Computed values

| compound | space group | system | method | computed band gap [eV] |
|---|---|---|---|---|
| WPtS4 | P-6m2 | -1% biaxial strain in the (0001) plane | GGA-PBEsol | 0.00 |